DFT results

| formula | case | functional | remark | quadrupole coupling eQVzz/h of ¹⁷O [MHz] | net spin on the atom (in its Voronoi cell) [electrons] |
|---|---|---|---|---|---|
| m-HfO2 | S_O–Y_Hf pair, charge 0, spin 1/2, on the O site with 3 Hf at a mean 2.08 Å, about C1 symmetry, nucleus: O with 3 Hf at 2.08 to 2.15 Å, 2.56 Å from the atom with the most spin | r²SCAN on HSE06 geometries | this charge is never the stable one | -1.23 | 0.037 |
| ZnO | technetium-for-zinc substitution, charge +3, spin 1, about C3v symmetry, nucleus: O with 4 Zn at 1.93 to 1.99 Å, 3.98 Å from the atom with the most spin, mean of 6 alike | r²SCAN on HSE06 geometries | - | -0.32 | 0.004 |